DFT results

| formula | system | method | remark | result |
|---|---|---|---|---|
| In-Ga-Zn oxide (amorphous, 4:2:3 metal atomic ratio) | O atom (bonded to 2 In and 2 Zn; 3.13 Å from the defect) at an O vacancy holding one H (charge +1; as H on metal; the missing O was bonded to 2 In and 1 Ga; nearest metals Ga at 1.7 Å, In at 2.2 Å, In at 2.3 Å, Zn at 2.7 Å and Zn at 3.5 Å) | r2SCAN | such values missed their lab check; a learned potential made the glass | ¹⁷O C_Q -2.06 MHz; electric field gradient asymmetry parameter 0.56 |
| amorphous InGaZnO4 (cooled at 3 K/ps) | O atom (neighbours Ga at 1.78 Å (which has 4 O), Zn at 2.02 Å (4 O), In at 2.18 Å (5 O); 2.22 Å from the defect) at an O vacancy (charge +2; the missing O was bonded to 2 In and 1 Ga; nearest metals In at 2.5 Å, In at 2.6 Å, Ga at 2.6 Å, Ga at 3.2 Å and Zn at 3.2 Å) | LAK on r2SCAN geometries | such values missed their lab check; a learned potential made the glass | ¹⁷O C_Q 4.03 MHz; electric field gradient asymmetry parameter 0.64 |
| amorphous In-Ga-Zn oxide (In:Ga:Zn = 1:3:2) | O atom (bonded to 2 Ga and 1 Zn; 3.15 Å from the defect) at an O vacancy (charge +2; the missing O was bonded to 2 In and 1 Zn; nearest metals In at 2.2 Å, In at 2.5 Å, Zn at 2.7 Å, Ga at 3.4 Å and Ga at 3.5 Å) | r2SCAN | such values missed their lab check; a learned potential made the glass; includes a lasting rearrangement of the glass | ¹⁷O C_Q -4.90 MHz; electric field gradient asymmetry parameter 0.87 |
| In-Ga-O in the amorphous phase (In:Ga at. ratio 1:1) | O atom (bonded to 3 In and 1 Ga; 3.01 Å from the defect) at an O vacancy holding one H (charge +1; as H on metal; the missing O was bonded to 1 In and 2 Ga; nearest metals Ga at 1.7 Å, In at 2.2 Å, Ga at 2.8 Å, In at 3.4 Å and Ga at 3.6 Å) | HSE06 on r2SCAN geometries | such values missed their lab check; a learned potential made the glass; includes a lasting rearrangement of the glass | ¹⁷O C_Q 3.09 MHz |
| In-Ga-Zn oxide (amorphous, 3:1:1 metal atomic ratio) | O atom (bonded to 4 In; 3.93 Å from the defect) at an O vacancy (charge +2; the missing O was bonded to 1 In and 2 Ga; nearest metals Ga at 2.0 Å, In at 2.1 Å, Ga at 2.3 Å, Zn at 2.7 Å and In at 3.4 Å) | HSE06 on r2SCAN geometries | such values missed their lab check; a learned potential made the glass | ¹⁷O C_Q -1.98 MHz |
| In-Ga-Zn oxide (amorphous, 2:1:1 metal atomic ratio) | O atom (bonded to 2 In and 1 Zn at 1.85 to 2.16 Å), defect-free, quenched sample 7 | r2SCAN with semicore states | such values missed their lab check; a learned potential made the glass | ¹⁷O C_Q 4.32 MHz |
| In-Ga-Zn oxide (amorphous, 5:1:3 metal atomic ratio) | O atom (bonded to 2 In and 3 Zn; 3.15 Å from the defect) at interstitial H (charge -1; as H on metal; nearest metals Zn at 1.7 Å, In at 1.9 Å, In at 2.9 Å, Zn at 3.1 Å and In at 3.5 Å) | LAK on r2SCAN geometries | such values missed their lab check; a learned potential made the glass; usually not the lowest form at this charge; includes a lasting rearrangement of the glass | ¹⁷O C_Q 1.80 MHz |
| In-Ga-Zn oxide (amorphous, 1:1:2 metal atomic ratio) | O atom (bonded to 3 In and 1 Zn at 1.97 to 2.31 Å), defect-free, quenched sample 5 | HSE06 on r2SCAN geometries | such values missed their lab check; a learned potential made the glass | ¹⁷O C_Q -2.25 MHz |
| In-Ga-Zn oxide (amorphous, 1:1:4 metal atomic ratio) | O atom (neighbours Ga at 1.79 Å (which has 4 O), Zn at 1.93 Å (4 O), Zn at 1.94 Å (4 O); 3.59 Å from the defect) at an O vacancy (charge +2; the missing O was bonded to 1 In, 1 Ga and 2 Zn; nearest metals Ga at 2.0 Å, Zn at 2.1 Å, Zn at 2.6 Å, In at 2.7 Å and Zn at 3.2 Å) | HSE06 on r2SCAN geometries | such values missed their lab check; a learned potential made the glass; includes a lasting rearrangement of the glass | ¹⁷O C_Q 5.09 MHz; electric field gradient asymmetry parameter 0.60 |
| amorphous In-Zn oxide (In:Zn = 1:3) | O atom (bonded to 4 Zn; 3.09 Å from the defect) at an O vacancy (charge 0; the missing O was bonded to 2 In and 1 Zn; nearest metals Zn at 1.6 Å, In at 1.9 Å, In at 2.3 Å, Zn at 2.7 Å and Zn at 3.1 Å) | HSE06 on r2SCAN geometries | such values missed their lab check; a learned potential made the glass; it may ionize in a larger cell | ¹⁷O C_Q 1.62 MHz |
| amorphous In-Ga-Zn oxide (In:Ga:Zn = 2:3:1) | O atom (bonded to 1 In, 2 Ga and 1 Zn; 3.45 Å from the defect) at interstitial H (charge +1; as a hydroxyl; nearest metals Ga at 2.4 Å, Zn at 2.8 Å, In at 2.8 Å, In at 3.4 Å and In at 3.5 Å) | LAK on r2SCAN geometries | such values missed their lab check; a learned potential made the glass | ¹⁷O C_Q -2.11 MHz |
| In2O3 in the amorphous phase | O atom (bonded to 4 In; 2.81 Å from the defect) at interstitial H (charge +1; as a hydroxyl; nearest metals In at 2.4 Å, In at 2.4 Å, In at 2.8 Å, In at 2.9 Å and In at 3.3 Å) | r2SCAN | such values missed their lab check; a learned potential made the glass | ¹⁷O C_Q 2.40 MHz; electric field gradient asymmetry parameter 0.57 |